DFT results

Crystal  Symmetry  Functional  Remark  E_form [eV per atom]  measured
trigonal WSnSe3Te  P3m1  rVV10  -  -0.14  -
tetragonal ScZrP2  P4/mmm  DFT-PBEsol  -  -1.53  -
cubic Ca6TiS8  Fm-3m  DFT-PBEsol  -  -2.02  -
rhombohedral ordered In0.8Ga0.2As0.2Sb0.8  R3m  DFT-r2SCAN  -  -0.25  -
tetragonal Cu2GaTlS4  I-42m  MACE-MPA-0 (machine-learned potential)  -  -0.41  -
monoclinic ScMo5  C2/m  MACE-MPA-0 (machine-learned potential)  -  0.01  -
orthorhombic ReMoB2  Amm2  DFT-r2SCAN  -  -0.32  -
rhombohedral SrAgIn2  R3m  PET-OMAD-S (machine-learned potential)  -  -0.30  -
Bi3Sb2Se  P-3m1  DFT-PBEsol  -  -0.06  -
tetragonal Ca2PdH4  I4/mmm  DFT-PBEsol  -  -0.61  -
tetragonal CaNi2As2  I4/mmm  DFT-PBEsol  -  -0.71  -
hexagonal YRuAl  P-62m  TM  -  -0.48  -
trigonal LiLuS2  P-3m1  DFT-HSE06  -  -1.96  -
rhombohedral Cs5H4F  R-3m  DFT-PBEsol  -  -0.69  -
tetragonal Rb2TiBr4Cl2  I4/mmm  r2SCAN+rVV10  -  -2.01  -
orthorhombic Ti6CuRu2Zn3  Cmmm  PET-OMat-S (machine-learned potential)  -  -0.35  -
orthorhombic ordered Mg0.75Cd0.25Te0.5S0.5  Cmm2  DFT-r2SCAN  -  -1.15  -
AgCu2InSe4  I-42m  r2SCAN+SOC  doubtful: it includes the strain energy of another functional's geometry  -0.33  -
Bi2Se2ICl  Cm  PET-MAD-S 1.6+D3(BJ) (machine-learned potential)  -  -0.70  -
monoclinic ordered Zn0.75Cd0.25S0.25Se0.5Te0.25  Pm  DFT-r2SCAN  -  -0.73  -
rhombohedral Sc2Co3Pt  R-3m  DFT-HSE06  -  -0.68  -
tetragonal potassium uranate  I4/mmm  r2SCAN+D3(BJ)  -  -2.87  formation enthalpy = -1920.7 kJ/mol (298.15 K, solution calorimetry)
hexagonal HfPdNiAl  P63mc  DFT-PBEsol  -  -0.72  -
orthorhombic LaAuSi  Pmmm  DFT-PBEsol  -  -0.86  -
trigonal ordered PbSi0.5Ge0.5C  P3m1  rev-vdW-DF2  doubtful: it includes the strain energy of another functional's geometry  0.77  -
tetragonal PdRh2  I4/mmm  PET-OMat-S (machine-learned potential)  -  0.05  -
tetragonal Ag5Y  P4/mmm  MACE-MPA-0 (machine-learned potential)  -  -0.11  -
orthorhombic TlIn4IBr4  Imm2  PET-MAD-S 1.6 (machine-learned potential)  -  -0.82  -
tetragonal LaPtGe2Sn  I4mm  rev-vdW-DF2  -  -0.62  -
trigonal CaMoAsO6  P312  DFT-HSE06  -  -1.99  -
orthorhombic Li3SbSe2Te2  Cmm2  DFT-r2SCAN  -  -0.72  -
La2GaAl  R3m  r2SCAN-L  doubtful: it includes the strain energy of another functional's geometry  -0.39  -